Simulation summary

r2SCAN with half a core hole predicts that an O atom (neighbours Zn at 1.94 Å (which has 4 O), Zn at 2.03 Å (4 O), Zn at 2.11 Å (4 O), In at 2.13 Å (6 O); 3.46 Å from the defect) at an O vacancy (charge +2; the missing O was bonded to 2 In and 2 Zn; nearest metals Zn at 2.1 Å, In at 2.2 Å, In at 2.3 Å, Zn at 2.5 Å and Ga at 2.7 Å) in a-InGaZnO<sub>4</sub> model prepared by cooling at 3 K/ps (1 eV broadening, energy scale calibrated to ZnO's measured peak) (remark: such values missed their lab check; a learned potential made the glass; includes a lasting rearrangement of the glass) has an O K-edge absorption threshold (taken at a cross-section of 0.25 Mb) of 531.96 eV, an O K-edge XAS centroid (528–548 eV) of 538.62 eV, a X-ray absorption peak energy E<sub>p</sub> (O K edge, 1st of 4 peaks) of 534.0 eV, an O K-edge XAS peak position (peak 2 of 4) of 536.3 eV, an oxygen K-edge NEXAFS peak position (3rd peak out of 4) of 542.6 eV and a 4th peak energy in O K-XANES (of 4 peaks) of 544.8 eV.